Calculated properties

At the DFT (r2SCAN) level, Li2ThN2 (space group P-3m1) shows a bulk modulus K of 120 GPa. According to GAM, LaOH (space group R-3m) has a bulk modulus K of 79 GPa. At the PET-OMat-S (machine-learned potential) level, MoIn2SbO8 (space group Cmmm) shows a bulk modulus K of 164 GPa. At the DFT (r2SCAN) level, Li2ZnSiS4 (space group I-4) shows a bulk modulus K of 48 GPa. According to rVV10, hcp krypton (under 1.5 GPa pressure) has a bulk modulus K of 15 GPa. Experiment gives Kr (fcc, Fm-3m) at ambient pressure a bulk modulus of 3.5 GPa (low temperature). At the SevenNet-l3i5 (machine-learned potential) level, CaLaZn (space group I4mm) shows a bulk modulus K of 22 GPa. At the PET-OMat-S (machine-learned potential) level, Sr4CaS5 (space group I4/mmm) shows a bulk modulus K of 50 GPa. According to PET-OMat-S+D3(BJ) (machine-learned potential), HfMnRhGe (space group F-43m) has a bulk modulus K of 202 GPa.